hydrogen-terminated Si(001)-2×1 surface, neutral S atom on Si's site, 2.36 nm² supercell
functional: HSE06-D3(BJ)//r2SCAN+rVV10
remark: r2SCAN+rVV10 missed its lab check; its electronic state is in doubt
segregation energy from the ninth atomic layer to the top atomic layer, with that site's H gone to the gas as ½ H2 (negative if favourable): -1.38 eV